DFT results

The neutral N self-interstitial in ordered Hf0.4Zr0.6N (#12) (30-atom supercell) was studied in DFT-PBE, where its average DOS within approximately ±0.4 eV of the Fermi level equals 0.284 states/eV per atom.
A neutral Ga vacancy (next to 4 P) in Ga3P2As (I-4m2) (30-atom cell) was studied in rSCAN, where its net spin magnetisation per cell equals 1.094 μ_B and its largest single-site spin moment (m_max) equals 0.074 μ_B.
Within DFT-r2SCAN, Na6ZnSn2 (#12) is found to have an average DOS within approximately ±0.4 eV of the Fermi level of 0.102 states/eV per atom.
Within DFT-PBEsol, C-site B (next to 6 V) in V3WC4 (#221) (25% B doping) is found to have a cell parameter a of 4.214 angstrom, an average nearest-neighbor distance at the 6-coordinate dopant site of 2.107 angstrom and an atomic volume change ΔΩ/Ω_0 of 1.663 %.
An isolated sheet of MoS2 (with +1.5% equibiaxial strain applied in the sheet plane) was studied in HSE06@PBE, where its calculated largest energy gap near the Fermi level equals 2.228 eV and its calculated energy of the lowest unoccupied state relative to the highest occupied state equals 2.228 eV.
Si-site Ga (next to 1 Co, 3 Ni, 3 Si and 3 W) in WCo2Ni2Si7 (#160) (14.3% Ga doping) was studied in DFT-PBEsol, where its average DOS within approximately ±0.4 eV of the Fermi level equals 0.282 states/eV per atom.
Within DFT-PBEsol, the TlSe-type TlInS2 (1 0 0) surface (t_film = 15.5 Å) is found to have a calculated bandgap of 0.9 eV. When bulk TlInS2 (C2/c) is measured, the band gap is 2.2 eV (indirect).
Within SevenNet-l3i5 (machine-learned potential), the SrZrO3 (0 0 1) surface (#62) (t_film = 11.5 Å) is found to have a specific surface energy of 1.0 J m⁻².
ordered CdTe0.25Se0.5S0.25 (#111) was studied in DFT-PBE, where its average volume per atom equals 31 Å³/atom.
Within HSE06@PBE, the Ge2N2O (0 1 0) surface (#36) (t_film = 8.8 Å) is found to have a calculated bandgap of 2.8 eV.
The (001) surface of HfSnO4 (P21/c) (8.1 Å film) was studied in PBE0@PBE, where its calculated bandgap equals 4.6 eV.
Within r²SCAN+rVV10, Pt-site In (site 3 of 3) in ordered PtS0.25Se1.75 (#6) (1/8 substitution) is found to have an average DOS within approximately ±0.4 eV of the Fermi level of 0.215 states/eV per atom.